Within r2SCAN meta-GGA, an O atom (bonded to 3 In; to 3 In and 1 Zn without the defect; 3.98 Å from the defect) at interstitial H (charge -1; as a hydroxyl; nearest metals Zn at 2.5 Å, In at 2.7 Å, Zn at 2.7 Å, In at 3.0 Å and Ga at 3.1 Å) in In-Ga-Zn oxide (amorphous, 2:2:1 metal atomic ratio) (remark: such values missed their lab check; a learned potential made the glass; metals trap two of the electrons, and in HSE06 such forms are almost never as stable as charge +1) is found to have an electric quadrupole coupling constant C_Q of the O-17 nucleus of 4.39 MHz and an EFG asymmetry parameter η of 0.17. An O atom (bonded to 3 In at 2.09 to 2.18 Å) in In-Ga-Zn oxide (amorphous, 10:1:1 metal atomic ratio) (defect-free, melt-quenched sample 1) was studied in r2SCAN with semicore states (remark: such values missed their lab check; a learned potential made the glass), where its electric quadrupole coupling constant C_Q of the O-17 nucleus equals 4.61 MHz. An O atom (bonded to 4 Ga; 3.23 Å from the defect) at an O vacancy (charge 0; the missing O was bonded to 4 Ga; nearest metals Ga at 1.4 Å, Ga at 2.0 Å, Ga at 2.1 Å, Ga at 2.2 Å and Ga at 3.4 Å) in glassy Ga₂O₃ was studied in HSE06 on r2SCAN geometries (remark: such values missed their lab check; a learned potential made the glass), where its electric quadrupole coupling constant C_Q of the O-17 nucleus equals -2.18 MHz. An O atom (bonded to 2 In and 2 Zn at 2.06 to 2.20 Å) in amorphous In-Zn-O with In:Zn = 1:3 (defect-free, melt-quenched sample 1) was studied in r2SCAN with semicore states (remark: such values missed their lab check; a learned potential made the glass), where its electric quadrupole coupling constant C_Q of the O-17 nucleus equals -3.57 MHz. Within r2SCAN meta-GGA, an O atom (bonded to 1 In and 2 Ga; 3.95 Å from the defect) at interstitial H (charge +1; as a hydroxyl; nearest metals Ga at 2.5 Å, Ga at 2.5 Å, Ga at 2.7 Å, Ga at 2.7 Å and Ga at 2.8 Å) in In-Ga-Zn oxide (amorphous, 1:4:1 metal atomic ratio) (remark: such values missed their lab check; a learned potential made the glass) is found to have an electric quadrupole coupling constant C_Q of the O-17 nucleus of 5.41 MHz and an EFG asymmetry parameter η of 0.30. Within r2SCAN meta-GGA, an O atom (bonded to 2 In and 1 Ga; 1.88 Å from the defect) at interstitial H (charge -1; as a hydroxyl; nearest metals Ga at 2.5 Å, In at 2.6 Å, Ga at 2.8 Å, In at 3.2 Å and In at 3.3 Å) in amorphous In-Ga-O with In:Ga = 1:1 (remark: such values missed their lab check; a learned potential made the glass; metals trap two of the electrons, and in HSE06 such forms are almost never as stable as charge +1) is found to have an electric quadrupole coupling constant C_Q of the O-17 nucleus of -4.77 MHz and an EFG asymmetry parameter η of 0.56. An O atom (bonded to 4 In; 3.05 Å from the defect) at an O vacancy holding two H (charge +2; as one H on metal and a hydroxyl; the missing O was bonded to 4 In and 1 Zn; nearest metals Zn at 2.0 Å, In at 2.3 Å, In at 2.6 Å, In at 2.7 Å and In at 2.8 Å) in amorphous In-Zn-O with In:Zn = 5:1 was studied in LAK on r2SCAN geometries (remark: such values missed their lab check; a learned potential made the glass), where its electric quadrupole coupling constant C_Q of the O-17 nucleus equals -1.30 MHz. An O atom (bonded to 3 In at 2.03 to 2.12 Å) in In-Ga-Zn oxide (amorphous, 4:1:1 metal atomic ratio) (defect-free, melt-quenched sample 4) was studied in r2SCAN with semicore states (remark: such values missed their lab check; a learned potential made the glass), where its electric quadrupole coupling constant C_Q of the O-17 nucleus equals 4.22 MHz.